DFT-HSE06 predicts that telluronevskite (Bi3TeSe2) has a calculated band gap of 0.00 eV.
DFT-HSE06 predicts that Mn3O(SeO3)3 (C2/m) has a calculated band gap of 1.13 eV.
DFT-r2SCAN predicts that SrNb5O13 (Pbcm) has a calculated band gap of 0.00 eV.
DFT-HSE06 gives LiAm2Br6 (C2/m) a calculated band gap of 0.00 eV.
DFT-HSE06 predicts that La3BiTe2 (Immm) has a calculated band gap of 0.00 eV.
DFT-r2SCAN predicts that Ba2MgIn3Ge4 (P-4m2) has a calculated band gap of 0.00 eV.
DFT-HSE06 predicts that InCr2Se4 (Fd-3m) has a calculated band gap of 0.00 eV.
DFT-HSE06 gives CdFe2F6 (P42/mnm) a calculated band gap of 2.56 eV.
DFT-HSE06 gives SrAgBiS3 (P21/m) a calculated band gap of 1.96 eV.
DFT-HSE06 gives LiCeCl5 (C2/c) a calculated band gap of 2.92 eV.
r2SCAN+U+rVV10 predicts that CsCo2PuCl8 (R32) has a calculated band gap of 0.79 eV.
DFT-HSE06 predicts that FePO4 (Pbca) has a calculated band gap of 4.26 eV.
DFT-HSE06 gives Rb3NaSc2Cl9 (P-3m1) a calculated band gap of 0.00 eV.
DFT-HSE06 gives C14H14N4O3S (P21) a calculated band gap of 3.74 eV.
DFT-r2SCAN predicts that La3PdZn3 (Imm2) has a calculated band gap of 0.00 eV.
DFT-HSE06 gives MnP2O7 (P21) a calculated band gap of 3.26 eV.
r2SCAN+rVV10 gives Sc7BBr12 (R-3) a calculated band gap of 0.11 eV.
DFT-HSE06 predicts that CrSb3(PO4)6 (R3) has a calculated band gap of 4.10 eV.
DFT-HSE06 gives Zr2I3Cl3 (P-62m) a calculated band gap of 0.88 eV.
DFT-r2SCAN predicts that Ni2GaAl (P4/mmm) has a calculated band gap of 0.00 eV.
DFT-HSE06 predicts that titanium pyrophosphate (P21/c) has a calculated band gap of 4.43 eV.
DFT-HSE06 gives C2H9AsN4O4S (P-1) a calculated band gap of 4.53 eV.
DFT-HSE06 gives Cs2TeS2 (Cmc21) a calculated band gap of 2.10 eV.
DFT-HSE06 predicts that RuO(PO4) (C2/c) has a calculated band gap of 1.81 eV.
DFT-r2SCAN predicts that RbHg3F9 (P6/mmm) has a calculated band gap of 0.00 eV.
DFT-HSE06 gives CsKMgBr4 (P21/m) a calculated band gap of 5.40 eV.
DFT-HSE06 gives RbKMo2N4 (I-4) a calculated band gap of 0.00 eV.
DFT-HSE06 gives C8H11FeO5 (P21/m) a calculated band gap of 3.64 eV.
DFT-HSE06 predicts that SrGa2Te2Se2 (Cccm) has a calculated band gap of 1.80 eV.
r2SCAN+rVV10 gives Ca5YSe6 (C2/m) a calculated band gap of 0.00 eV.
DFT-HSE06 gives WAs2O8 (C2/m) a calculated band gap of 4.13 eV.
DFT-HSE06 gives YNi2Sb (P63/mmc) a calculated band gap of 0.00 eV.